Computed values

compound  space group  system  theory  remark  result
BaAg2As2  I4/mmm  -  HSE  doubtful: it includes the strain energy of another functional's geometry  formation energy -0.58 eV per atom
PtRhIn4  P4/mmm  1 + 1 superlattice  BLYP  doubtful: it includes the strain energy of another functional's geometry  formation energy -0.29 eV per atom
AgCuCoSn  Pmmm  -  HISS  -  volume 14.8 Å³ per atom
Zr₂PtCo₃Si₄  P4̄m2  -  r²SCAN  -  lattice constant a 3.837 Å; lattice constant c 9.441 Å; density 7.965 g/cm³; mean distance to the nearest neighbour 2.374 Å; mean distance from Si to its 4 nearest neighbours 2.280 Å
SrCaIr₂O₆  C2/m  (2+2) SL  HSE  -  formation energy -1.69 eV per atom
LiCo2Si  Fm-3m  -  DFT-LDA  -  calculated band gap 0.00 eV
TiNbPd4Al2  P-6m2  1 + 1 superlattice  optB88-vdW  -  density of states within about 0.4 eV of the Fermi level 0.661 states/eV per atom
TiMoS2TeSe  P3m1  2 + 2 superlattice  r²SCAN+rVV10  -  density of states within about 0.4 eV of the Fermi level 0.358 states/eV per atom